DFT results

crystal, case, theory, remark, result
"a-InGaZnO4 (low density, 5.53 g/cc)", "O atom (bonded to 1 In, 1 Ga and 1 Zn at 1.85 to 2.09 Å), defect-free, quenched sample 2", r2SCAN with semicore states, such values missed their lab check; a learned potential made the glass, quadrupole coupling C_Q of ¹⁷O 4.31 MHz
amorphous SiO2 slab bearing 4.1 OH per square nanometer of surface, "band of the rock of CH2 bonded to C and N (mixed with the rock of CH3 bonded to C; rock of CH3 bonded to N; the higher in wavenumber of 2 such; one mode per cell) at the reacting site after the step O-H* + Hf(NEtMe)4 → O-Hf(NEtMe)3* + HNEtMe, 1.5 nm² cell", r2SCAN+rVV10, "such values missed their lab check in r2SCAN+rVV10; one small patch, and a learned potential made the glass; the product may have lower forms", harmonic wavenumber 1159 cm-1